DFT results

| crystal | symmetry | functional | result |
|---|---|---|---|
| Cl6ErKRb2 | P21/c | r²SCAN+rVV10 | hole mass (along b) 17 m_e; hole mass (at 6° from the normal to the ab plane) 23 m_e; hole mass (at 6° from a) 36 m_e |
| SrNbSbO6 | P-31c | r²SCAN | hole mass (in the ab plane) 6.9 m_e; hole mass (along c) 6.6 m_e |
| B5O12Tm3 | Pmna | r²SCAN | hole mass (along c) 2.5 m_e; hole mass (along b) 14 m_e; hole mass (along a) 18 m_e |
| Ba4Ir2O10Ti | Cmc21 | r²SCAN | hole mass (along a) 2.0 m_e; hole mass (along c) 5.8 m_e; hole mass (along b) 21 m_e |
| Cl4I2ReTl2 | C2/m | r²SCAN+rVV10 | hole mass (at 2° from c) 0.86 m_e; hole mass (along b) 2.8 m_e; hole mass (at 2° from the normal to the bc plane) 18 m_e |
| NaTlAc2Te4 | P2/m | r²SCAN+rVV10 | hole mass (along b) 0.30 m_e; hole mass (at 13° from [101]) 0.31 m_e; hole mass (at 12° from [10−1]) 0.61 m_e |
| F8Ni3Rb2 | C2/m | r²SCAN+U | hole mass (at 7° from c) 6.0 m_e; hole mass (along b) 13 m_e; hole mass (at 7° from the normal to the bc plane) 18 m_e |
| I3RbTi | C2/m | r²SCAN+U+rVV10 | hole mass (at 2° from the normal to the bc plane) 3.7 m_e; hole mass (at 2° from c) 9.2 m_e; hole mass (along b) 10 m_e |